DFT results

With r²SCAN, we obtain for 99Ru Mössbauer spectroscopy of Ca-Ru-Al compound CaRuAl4 in Pmma an isomer shift against Ru metal (Ru) of -0.18 mm/s and a quadrupole coupling (Ru) of 0.03 mm/s.
With r²SCAN, we obtain for 99Ru Mössbauer spectroscopy of Zr-Ru-Al compound ZrRuAl in Pnma an isomer shift against Ru metal (Ru) of 0.06 mm/s, a quadrupole coupling (Ru) of 0.71 mm/s, a field gradient Vzz (Ru) of 9.12 ×10²¹ V/m² and a field gradient's asymmetry (Ru) of 0.58.
Calculations on 99Ru Mössbauer spectroscopy of Hf-Ru-Au compound Hf3Ru2Au in P4/mmm with r²SCAN yield an isomer shift against Ru metal (Ru) of -0.04 mm/s, a quadrupole coupling (Ru) of 0.02 mm/s, a field gradient Vzz (Ru) of 0.29 ×10²¹ V/m² and a field gradient's asymmetry (Ru) of 0.00.
Calculations on 99Ru Mössbauer spectroscopy of RbRu(SO4)2 in C2/m with r²SCAN yield an isomer shift against Ru metal (Ru) of -0.72 mm/s, a quadrupole coupling (Ru) of -1.28 mm/s, a field gradient Vzz (Ru) of -16.5 ×10²¹ V/m² and a field gradient's asymmetry (Ru) of 0.66.
With r²SCAN, we obtain for 99Ru Mössbauer spectroscopy of Ni-Ru-Pd-Al compound Ni2RuPdAl4 in R-3m an isomer shift against Ru metal (Ru) of -0.30 mm/s, a quadrupole coupling (Ru) of -0.24 mm/s, a field gradient Vzz (Ru) of -3.11 ×10²¹ V/m² and a field gradient's asymmetry (Ru) of 0.00.
With r²SCAN, we obtain for 99Ru Mössbauer spectroscopy of Zr-Ru compound Zr7Ru3 in P6_3mc an isomer shift against Ru metal (Ru) of 0.38 mm/s, a quadrupole coupling (Ru) of 1.03 mm/s, a field gradient Vzz (Ru) of 13.2 ×10²¹ V/m² and a field gradient's asymmetry (Ru) of 0.80.
With r²SCAN, we obtain for the 99Ru Mössbauer spectrum of Ru2PdZn9 in P4/mmm an isomer shift against Ru metal (Ru) of -0.70 mm/s, a quadrupole coupling (Ru) of -0.10 mm/s, a field gradient Vzz (Ru) of -1.25 ×10²¹ V/m² and a field gradient's asymmetry (Ru) of 0.00.
With r²SCAN, we obtain for 99Ru Mössbauer spectroscopy of LiBa3RuIrO9 in P6_3mc an isomer shift against Ru metal (Ru) of 0.08 mm/s, a quadrupole coupling (Ru) of -0.14 mm/s, a field gradient Vzz (Ru) of -1.80 ×10²¹ V/m² and a field gradient's asymmetry (Ru) of 0.00.
With r²SCAN, we obtain for 99Ru Mössbauer spectroscopy of lanthanum manganese ruthenium arsenide (LaMnRuAs2) in I-4m2 an isomer shift against Ru metal (Ru) of -0.52 mm/s, a quadrupole coupling (Ru) of 0.39 mm/s, a field gradient Vzz (Ru) of 5.00 ×10²¹ V/m² and a field gradient's asymmetry (Ru) of 0.10.
With r²SCAN, we obtain for 99Ru Mössbauer spectroscopy of barium praseodymium ruthenium oxide (Ba2PrRuO6) in Fm-3m an isomer shift against Ru metal (Ru) of 0.11 mm/s, a quadrupole coupling (Ru) of 0.00 mm/s, a field gradient Vzz (Ru) of 0.029 ×10²¹ V/m² and a field gradient's asymmetry (Ru) of 0.00.
Calculations on 99Ru Mössbauer spectroscopy of Zr-Ru-Rh-Al compound ZrRuRhAl in F-43m with r²SCAN yield an isomer shift against Ru metal (Ru) of -0.40 mm/s and a quadrupole coupling (Ru) of 0.00 mm/s.
Calculations on the 99Ru Mössbauer spectrum of ScRu2Si2 in I4/mmm with r²SCAN yield an isomer shift against Ru metal (Ru) of -0.27 mm/s, a quadrupole coupling (Ru) of 0.58 mm/s, a field gradient Vzz (Ru) of 7.51 ×10²¹ V/m² and a field gradient's asymmetry (Ru) of 0.00.
Calculations on 99Ru Mössbauer spectroscopy of magnesium manganese ruthenium arsenide (Mg2MnRuAs2) in Ibam with r²SCAN yield an isomer shift against Ru metal (Ru) of -0.66 mm/s, a quadrupole coupling (Ru) of 0.22 mm/s, a field gradient Vzz (Ru) of 2.79 ×10²¹ V/m² and a field gradient's asymmetry (Ru) of 0.17.
With r²SCAN, we obtain for 99Ru Mössbauer spectroscopy of Lu-Ru-Pd compound Lu3Ru2Pd in P4/mmm an isomer shift against Ru metal (Ru) of -0.21 mm/s, a quadrupole coupling (Ru) of 0.17 mm/s, a field gradient Vzz (Ru) of 2.22 ×10²¹ V/m² and a field gradient's asymmetry (Ru) of 0.00.
With r²SCAN, we obtain for 99Ru Mössbauer spectroscopy of Hf-Fe-Ru compound Hf2Fe3Ru in P6_3/mmc an isomer shift against Ru metal (Ru) of 0.16 mm/s, a quadrupole coupling (Ru) of -0.39 mm/s, a field gradient Vzz (Ru) of -5.00 ×10²¹ V/m² and a field gradient's asymmetry (Ru) of 0.00.
With r²SCAN, we obtain for 99Ru Mössbauer spectroscopy of Ru-Al-Sn compound Ru2AlSn in P4/mmm an isomer shift against Ru metal (Ru) of -0.60 mm/s, a quadrupole coupling (Ru) of -0.05 mm/s, a field gradient Vzz (Ru) of -0.66 ×10²¹ V/m² and a field gradient's asymmetry (Ru) of 0.00.
Calculations on 99Ru Mössbauer spectroscopy of sodium lithium ruthenium oxide (Na3LiRu2O6) in C2/m with r²SCAN yield an isomer shift against Ru metal (Ru) of -0.28 mm/s, a quadrupole coupling (Ru) of 0.77 mm/s, a field gradient Vzz (Ru) of 10.0 ×10²¹ V/m² and a field gradient's asymmetry (Ru) of 0.04.
With r²SCAN, we obtain for the 99Ru Mössbauer spectrum of CaRu4Ge6 in I-42m an isomer shift against Ru metal (Ru) of -0.35 mm/s, a quadrupole coupling (Ru) of 0.52 mm/s, a field gradient Vzz (Ru) of 6.75 ×10²¹ V/m² and a field gradient's asymmetry (Ru) of 0.07.
Calculations on 99Ru Mössbauer spectroscopy of BiRuSbO6 in P-31c with r²SCAN yield an isomer shift against Ru metal (Ru) of -0.26 mm/s, a quadrupole coupling (Ru) of -1.43 mm/s, a field gradient Vzz (Ru) of -18.5 ×10²¹ V/m² and a field gradient's asymmetry (Ru) of 0.00.
With r²SCAN, we obtain for the 99Ru Mössbauer spectrum of ScRu2Si in P4/mmm an isomer shift against Ru metal (Ru) of -0.39 mm/s, a quadrupole coupling (Ru) of -0.38 mm/s, a field gradient Vzz (Ru) of -4.88 ×10²¹ V/m² and a field gradient's asymmetry (Ru) of 0.11.
With r²SCAN, we obtain for 99Ru Mössbauer spectroscopy of magnesium manganese ruthenium phosphide (MgMn3Ru3P4) in P-6m2 an isomer shift against Ru metal (Ru) of -0.46 mm/s, a quadrupole coupling (Ru) of -0.55 mm/s, a field gradient Vzz (Ru) of -7.09 ×10²¹ V/m² and a field gradient's asymmetry (Ru) of 0.96.
Calculations on 99Ru Mössbauer spectroscopy of Zr-Co-Ru-Sn compound ZrCoRuSn in F-43m with r²SCAN yield an isomer shift against Ru metal (Ru) of -0.38 mm/s, a quadrupole coupling (Ru) of -0.02 mm/s, a field gradient Vzz (Ru) of -0.26 ×10²¹ V/m² and a field gradient's asymmetry (Ru) of 0.00.
With r²SCAN, we obtain for the 99Ru Mössbauer spectrum of Cu2GaRuO4 in P-3m1 an isomer shift against Ru metal (Ru) of -0.65 mm/s, a quadrupole coupling (Ru) of 0.89 mm/s, a field gradient Vzz (Ru) of 11.5 ×10²¹ V/m² and a field gradient's asymmetry (Ru) of 0.04.
With r²SCAN, we obtain for the 99Ru Mössbauer spectrum of Ti3Mn2Ru in P4/mmm an isomer shift against Ru metal (Ru) of 0.07 mm/s, a quadrupole coupling (Ru) of 0.04 mm/s, a field gradient Vzz (Ru) of 0.49 ×10²¹ V/m² and a field gradient's asymmetry (Ru) of 0.00.
Calculations on 99Ru Mössbauer spectroscopy of Sc-Ru-Al compound Sc4RuAl in C2/c with r²SCAN yield an isomer shift against Ru metal (Ru) of 0.32 mm/s, a quadrupole coupling (Ru) of 1.06 mm/s, a field gradient Vzz (Ru) of 13.6 ×10²¹ V/m² and a field gradient's asymmetry (Ru) of 0.99.
Calculations on 99Ru Mössbauer spectroscopy of Cr-Ru-Ir compound CrRu2Ir in P4/mmm with r²SCAN yield an isomer shift against Ru metal (Ru) of -0.01 mm/s, a quadrupole coupling (Ru) of 0.16 mm/s, a field gradient Vzz (Ru) of 2.05 ×10²¹ V/m² and a field gradient's asymmetry (Ru) of 0.88.
With r²SCAN, we obtain for 99Ru Mössbauer spectroscopy of magnesium iron ruthenium phosphide (MgFeRuP2) in I-4m2 an isomer shift against Ru metal (Ru) of -0.30 mm/s, a quadrupole coupling (Ru) of 0.13 mm/s, a field gradient Vzz (Ru) of 1.69 ×10²¹ V/m² and a field gradient's asymmetry (Ru) of 0.86.
With r²SCAN, we obtain for 99Ru Mössbauer spectroscopy of La-Ru-Zn compound LaRuZn2 in C2/c an isomer shift against Ru metal (Ru) of -0.36 mm/s, a quadrupole coupling (Ru) of 1.44 mm/s, a field gradient Vzz (Ru) of 18.5 ×10²¹ V/m² and a field gradient's asymmetry (Ru) of 0.36.
Calculations on 99Ru Mössbauer spectroscopy of RuTeSe in Fdd2 with r²SCAN yield an isomer shift against Ru metal (Ru) of -0.55 mm/s, a quadrupole coupling (Ru) of -0.53 mm/s, a field gradient Vzz (Ru) of -6.79 ×10²¹ V/m² and a field gradient's asymmetry (Ru) of 0.58.
With r²SCAN, we obtain for 99Ru Mössbauer spectroscopy of Fr2RuO2F4 in C2/m an isomer shift against Ru metal (Ru) of 0.12 mm/s, a quadrupole coupling (Ru) of -0.97 mm/s, a field gradient Vzz (Ru) of -12.5 ×10²¹ V/m² and a field gradient's asymmetry (Ru) of 0.03.
Calculations on 99Ru Mössbauer spectroscopy of Hf-Co-Ru compound HfCo4Ru in F-43m with r²SCAN yield an isomer shift against Ru metal (Ru) of -0.20 mm/s and a quadrupole coupling (Ru) of 0.00 mm/s.
With r²SCAN, we obtain for the 99Ru Mössbauer spectrum of Sc2RuGa3 in P63/mmc an isomer shift against Ru metal (Ru) of -0.31 mm/s and a field gradient's asymmetry (Ru) of 0.00.